DFT results

Formula	Symmetry	System	Method	Remark	VBM depth below vacuum [eV]
(0 1 0)-oriented monoclinic Ba2BiO6Ta surface	-	6.0 Å thick layer	AM05	-	4.91
(0 1 0)-oriented gold sesquioxide surface	Fdd2, #43	9.6 Å thick layer	r²SCAN	-	6.72
(11-20)-oriented BGaNP surface	R3m, #160	8.0 Å thick layer	HSE06@PBE	-	5.69
(11-20)-oriented CdHgS5Zn3 surface	R3m, #160	7.8 Å thick layer	GGA-PBE	-	6.04
(11-20)-oriented AsP surface	R3m, #160	5.4 Å thick layer	GGA-PBEsol	-	5.01
(1 0 0)-oriented Mg2O8Ti3 surface	C2/m, #12	9.7 Å thick layer	GGA-PBEsol	-	6.15
Ga4S2SeTe	-	two-dimensional crystal	RPBE	doubtful	5.18
BiSb3Se3Te3	Cm, #8	two-dimensional crystal, thickness of 2 layers	PBE+D3(BJ)	doubtful	4.67